DFT results

We ran r²SCANh on trigonal CrNbVO$_{6}$ (chromium niobium vanadium oxide) (space group P312, no. 149) and found that its theoretical min. direct gap is 2.04 eV and its ρ$_{calc}$ is 5.29 g/cc.
We ran r²SCAN on orthorhombic Ti$_{3}$O$_{4}$ (titanium oxide) (space group Pnma, no. 62) and found that its ρ$_{calc}$ is 5.35 g/cc, its formation energy with respect to competing phases is -4 meV per atom and its cohesive energy per atom is 6.70 eV/atom.
When tetragonal LaIrC$_{2}$ (lanthanum iridium carbide) (space group P4$_{1}$, no. 76) is calculated with r²SCAN+rVV10, the net magnetization is 0.00 μB per atom.
We ran vdW-DF-cx on 1T-HfS$_{2}$ and found that its volume is 21.7 Å³ per atom.
We ran r²SCAN on a (100)-oriented surface of tetragonal ordered Hf$_{0.5}$Ti$_{0.5}$N (space group I4$_{1}$/amd, no. 141) and found that its WF is 2.37 eV.
When cubic MgNiO$_{2}$ (magnesium nickel oxide) (space group Fd-3m, no. 227) is calculated with r²SCAN+U, the bulk modulus B$_{0}$ is 189 GPa.
We ran r²SCANh on hexagonal Ga$_{2}$SrAs$_{2}$O (space group P6$_{3}$mc, no. 186) and found that its static dielectric constant ε$_{0}$ is 12.4.
When tetragonal CuCo$_{2}$O$_{4}$ (copper cobalt oxide) (space group I4$_{1}$/amd, no. 141) is calculated with r²SCAN+U, the net magnetization is 0.00 μB per atom.
When Sc7O8 (space group Fm-3m) is calculated with GGA-PBEsol, the bulk modulus B$_{0}$ is 172 GPa.
When monoclinic TeSeO$_{4}$ (space group P2$_{1}$, no. 4) is calculated with HSE06, on the structure from r²SCAN+rVV10, the optical dielectric constant ε$_{∞}$ calculated with HSE06 is 4.53.
When Ra2HfO4 (space group I4/mmm) is calculated with r²SCAN, the E$_{f}$ is -3.30 eV/atom.
When tetragonal Hf$_{2}$CN (space group P4/mmm, no. 123) is calculated with r²SCAN, the transport spin polarization (negative if minority spins dominate) is 0.00 %, the min. plasma freq. over all directions is 6.41 eV, the intraband plasma frequency maximised over crystal directions is 6.84 eV, the ρ$_{0λ}$ is 11.3 10⁻¹⁶ Ω m², the minimum ρλ over the transport axes is 10.7 10⁻¹⁶ Ω m² and the (ρλ)_max (worst axis) is 11.6 10⁻¹⁶ Ω m².
When tetragonal ZnBe$_{3}$Se$_{4}$ (zinc beryllium selenide) (space group I-42m, no. 121) is calculated with r²SCAN, the shear modulus is 48 GPa and the Young's modulus E is 119 GPa.
When orthorhombic SbBr$_{4}$ (space group Cmmm, no. 65) is calculated with r²SCAN+rVV10, the volume is 31.7 Å³ per atom.
We ran anisotropic Eliashberg theory in r²SCAN on tetragonal Sc$_{8}$O$_{5}$N (space group P4/mmm, no. 123) (spin-orbit: if heavy) and found that its superconducting transition temperature from anisotropic Eliashberg theory in r2SCAN, including any correction for spin-orbit coupling is 9.4 K.
When tetragonal CaSi$_{7}$As$_{2}$ (space group P-4m2, no. 115) is calculated with r²SCAN, the theoretical min. direct gap is 0.14 eV.